| crystal | system | functional | remark | result |
|---|---|---|---|---|
| SiOCH model surface of methylated a-SiO2 (2.8 Si-CH3/nm², 1.4 OH/nm²) | reaction O-[C3H9Si]* + Ru(EtCp)2 → O-Ru(EtCp)* + [C3H9Si]EtCp (Ru(EtCp)2 = bis(ethylcyclopentadienyl)ruthenium) at a full inhibitor layer of (dimethylamino)trimethylsilane (bound by SiMe3(NMe2) + H* → SiC3H9* + C2H7N; 0.7 per nm²), 1.45 nm² supercell | HSE06-D3(BJ)//r2SCAN+rVV10 | not checked against measurements; a higher saddle may lie on the way; from a constrained structure, not a true saddle; one patch of a glass that a learned potential made; the slab may have a lower form | ΔE‡ relative to the separated reactants 3.29 eV; surface reaction barrier starting from the adsorbed state 4.11 eV |
| clean ruthenium (0001) surface | reaction HfCl4 → HfCl3* + Cl* at a full inhibitor layer of 1-hexyne (bound by BuCCH → C6H9* + ½ H2; 6.3 per nm²), 1.57 nm² supercell | rev-vdW-DF2//r2SCAN+rVV10 | not checked against measurements; from a constrained structure, not a true saddle; the inhibitors move aside, over an unknown barrier | ΔE‡ relative to the separated reactants 6.23 eV; surface reaction barrier starting from the adsorbed state 6.52 eV; shift of the transition-state energy by the inhibitor, inhibited less uninhibited surface, each at its best site 8.55 eV |
| NH2/NH-terminated amorphous Si3N4 (4.3 NH2/nm², 4.3 NH/nm²) | reaction N-H* + TiBr4 → N-TiBr3* + HBr, 1.16 nm² supercell | ωB97M-V//r2SCAN+rVV10 | r2SCAN+rVV10 missed its lab check on barriers; its edge-sharing tetrahedra may be unusually reactive; one patch of a glass that a learned potential made; the saddle may be that of another motion; the slab has a lower form | ΔE‡ relative to the separated reactants -0.46 eV |
| amorphous HfO2 surface with an OH density of 6.7 nm⁻² | reaction O-H* + HfCpCl3 → O-Hf(C5H5)Cl2* + HCl (HfCpCl3 = trichloro(cyclopentadienyl)hafnium) at a full inhibitor layer of bis(dimethylamino)dimethylsilane (bound by SiMe2(NMe2)2 + H* → SiC4H12N* + C2H7N; 1.7 per nm²), less one molecule per cell,, 1.19 nm² supercell | ωB97M-V//r2SCAN+rVV10 | not checked against measurements; from a constrained structure, not a true saddle; one patch of a glass that a learned potential made | ΔE‡ relative to the separated reactants -0.94 eV; surface reaction barrier starting from the adsorbed state 0.49 eV; shift of the transition-state energy by the inhibitor, inhibited less uninhibited surface, each at its best site 0.23 eV |
| clean tungsten (110) surface | reaction [C5H4N]* + HfCp(NMe2)3 → NMe2* + [C5H4N]Hf(C5H5)(NMe2)2* (HfCp(NMe2)3 = (cyclopentadienyl)tris(dimethylamido)hafnium) at a full inhibitor layer of pyridine (bound by pyridine → C5H4N* + ½ H2; 4.7 per nm²), less one molecule per cell,, 1.48 nm² supercell | rev-vdW-DF2//r2SCAN+rVV10 | not checked against measurements; a structure isn't fully relaxed; from a constrained structure, not a true saddle | ΔE‡ relative to the separated reactants 1.97 eV; surface reaction barrier starting from the adsorbed state 2.93 eV |